First-principles data

r2SCAN run on Pd16B3 in C2/c, (10-1) surface finished: E_surf = 1.7 J m⁻²
r2SCAN run on Au2CdSiO4(121) in I-4 (remark: perhaps lowered by a distortion) finished: E_surf = 0.2 J m⁻²
r2SCAN run on Pd5TcSc6(010) in Cmmm finished: E_surf = 1.3 J m⁻²
r2SCAN run on Zn8TiSi7Sb16(114) in I-4 finished: E_surf = 0.7 J m⁻²